First-principles data

| formula | system | method | remark | result |
|---|---|---|---|---|
| SnO2 (P42/mnm) with W on 4.17% of the Sn sites (1.1×10²¹ cm⁻³) | periodic array of neutral dopants, at the undoped r2SCAN lattice, no spin-orbit coupling | LAK on r²SCAN geometries | the same calculation in HSE06 missed its lab check; dopant states pin the Fermi level, so the carrier count is an estimate | Fermi level above the valence band edge 3.180 eV; rise of the absorption edge 1.120 eV; optical effective mass of the electrons 0.370 m_e; unscreened plasma energy 1.54 eV |
| 4H polytype of SiC (P6₃mc) in which arsenic occupies 1.56% of the silicon sites (7.6×10²⁰ dopants per cm³) | periodic array of neutral dopants, site beside 4 C (quasi-cubic), at the undoped r2SCAN lattice, site symmetry 3m, no spin-orbit coupling | r2SCAN meta-GGA | the same calculation in HSE06 missed its lab check; another form is close in energy, and other methods may prefer it | Fermi level above the valence band edge 2.848 eV; optical effective mass of the electrons 0.456 m_e; unscreened plasma energy 1.51 eV |
| β polymorph of Ga₂O₃ (C2/m) with 9.5×10²⁰ hafnium atoms per cm³ in place of 2.5% of its gallium atoms | periodic array of neutral dopants, site beside 6 O, at the undoped r2SCAN lattice, no spin-orbit coupling | r2SCAN meta-GGA | the same calculation in HSE06 missed its lab check | Fermi level above the valence band edge 4.052 eV; rise of the absorption edge 1.094 eV; optical effective mass of the electrons 0.433 m_e; unscreened plasma energy 1.74 eV |
| heavily iodine-doped ZnO (P63mc, 2.78% of the oxygen replaced, 1.2×10²¹ dopant atoms/cm³) | periodic array of neutral dopants, at the undoped r2SCAN lattice, no spin-orbit coupling | r2SCAN meta-GGA | the same calculation in HSE06 missed its lab check | Fermi level above the valence band edge 2.449 eV; rise of the absorption edge 1.353 eV; optical effective mass of the electrons 0.467 m_e; unscreened plasma energy 1.86 eV |
| Si:Bi (Fd-3m, [Bi] = 2.3×10²⁰ cm⁻³, 0.463% of Si sites) | periodic array of neutral dopants, at the undoped r2SCAN lattice, no spin-orbit coupling | LAK on r²SCAN geometries | the same calculation in HSE06 missed its lab check | Fermi level above the valence band edge 1.230 eV; optical effective mass of the electrons 0.342 m_e; unscreened plasma energy 0.963 eV |
| Bi-doped SiGe (F-43m, 6.25% of Ge sites substituted, 1.5×10²¹ cm⁻³) | ordered alloy, periodic array of neutral dopants, at the undoped r2SCAN lattice, no spin-orbit coupling | LAK on r²SCAN geometries | the same calculation in HSE06 missed its lab check; the Fermi level is uncertain; the sampled k-points may miss some valleys | Fermi level above the valence band edge 1.344 eV |
| heavily antimony-doped ZnO (P63mc, 2.78% of the zinc replaced, 1.2×10²¹ dopant atoms/cm³) | periodic array of neutral dopants, at the undoped r2SCAN lattice, site symmetry 3m, no spin-orbit coupling | r2SCAN meta-GGA | the same calculation in HSE06 missed its lab check; another form is close in energy, and other methods may prefer it | Fermi level above the valence band edge 2.450 eV; rise of the absorption edge 1.355 eV; optical effective mass of the electrons 0.538 m_e; unscreened plasma energy 1.74 eV |
| SiGe (F-43m) with Bi on 3.12% of the Si sites (7.3×10²⁰ cm⁻³) | ordered alloy, periodic array of neutral dopants, at the undoped r2SCAN lattice, no spin-orbit coupling | TASK on r²SCAN geometries | the same calculation in HSE06 missed its lab check; the band is ill-defined at some k-points; the Fermi level is uncertain | Fermi level above the valence band edge 1.241 eV |
| InGaZnO4 (R3m) with Sn on 4% of the Ga sites (4.9×10²⁰ cm⁻³) | crystal with Ga and Zn in separate layers, periodic array of neutral dopants, at the undoped r2SCAN lattice, no spin-orbit coupling | LAK on r²SCAN geometries | the same calculation in HSE06 missed its lab check | Fermi level above the valence band edge 2.667 eV; rise of the absorption edge 0.691 eV; optical effective mass of the electrons 0.360 m_e; unscreened plasma energy 1.37 eV |
| Ge-doped β-Ga₂O₃ (C2/m, 8.33% of Ga sites substituted, 3.2×10²¹ cm⁻³) | periodic array of neutral dopants, site beside 4 O, at the undoped r2SCAN lattice, site symmetry m, no spin-orbit coupling | r2SCAN meta-GGA | the same calculation in HSE06 missed its lab check; another form is close in energy, and other methods may prefer it; the Fermi level is uncertain | Fermi level above the valence band edge 4.518 eV; rise of the absorption edge 1.567 eV |
| R3m-phase InGaZnO₄ doped on the Ga site at Hf/(Hf + Ga) = 11.1 at.% (1.4×10²¹ Hf atoms/cm³) | crystal with Ga and Zn in separate layers, periodic array of neutral dopants, at the undoped r2SCAN lattice, no spin-orbit coupling | LAK on r²SCAN geometries | the same calculation in HSE06 missed its lab check | Fermi level above the valence band edge 3.359 eV; rise of the absorption edge 1.392 eV; optical effective mass of the electrons 0.472 m_e; unscreened plasma energy 2.00 eV |
| Sn-doped β-Ga₂O₃ (C2/m, 8.33% of Ga sites substituted, 3.2×10²¹ cm⁻³) | periodic array of neutral dopants, site beside 6 O, at the undoped r2SCAN lattice, site symmetry m, no spin-orbit coupling | HSE06 on r²SCAN geometries | this method missed its lab check; the Fermi level is uncertain | Fermi level above the valence band edge 5.690 eV; rise of the absorption edge 1.564 eV |